Simulation summary

monoclinic ZrO2 [P21/c], Cl on O's site next to interstitial H, charge +1, spin 1/2, on the O site with 3 Zr at a mean 2.09 Å, about C1 symmetry, nucleus: O with 1 H at 0.97 Å and 3 Zr at 2.21 to 2.27 Å, 2.27 Å from the atom with the most spin
functional: PBEsol on HSE06 geometries
remark: this charge is never the stable one
isotropic part of the ¹⁷O hyperfine tensor: 0.62 MHz
anisotropic part b of the ¹⁷O hyperfine interaction (A∥ = a_iso + 2b): -1.73 MHz
¹⁷O NQCC: -5.08 MHz
spin density integrated over the atom's Voronoi cell: 0.020 electrons

theta-aluminum(III) oxide, pair made of a fluorine dopant on an oxygen site and an oxygen-site vacancy, charge 0, spin 1/2, on the O site with 3 Al at a mean 1.83 Å and the O site with 3 Al at a mean 1.79 Å, about C1 symmetry, nucleus: O with 4 Al at 1.84 to 2.00 Å, 3.21 Å from the atom with the most spin
functional: HSE06
isotropic part of the ¹⁷O hyperfine tensor: -33.2 MHz
anisotropic part b of the ¹⁷O hyperfine interaction (A∥ = a_iso + 2b): -3.33 MHz
¹⁷O NQCC: -0.72 MHz
electric field gradient asymmetry parameter: 0.36
spin density integrated over the atom's Voronoi cell: 0.026 electrons
integrated s spin density inside the atomic PAW sphere: 0.004 electrons

monoclinic hafnium(IV) oxide, pair made of an indium dopant on a hafnium site and a tantalum dopant on a hafnium site, charge -1, spin 1/2, about C1 symmetry, nucleus: O with 1 Ta at 2.02 Å and 2 Hf at 2.07 to 2.12 Å, 2.02 Å from the atom with the most spin
functional: HSE06
isotropic part of the ¹⁷O hyperfine tensor: 4.21 MHz
anisotropic part b of the ¹⁷O hyperfine interaction (A∥ = a_iso + 2b): -2.97 MHz
¹⁷O NQCC: -1.59 MHz
electric field gradient asymmetry parameter: 0.69
spin density integrated over the atom's Voronoi cell: 0.029 electrons
integrated s spin density inside the atomic PAW sphere: -0.001 electrons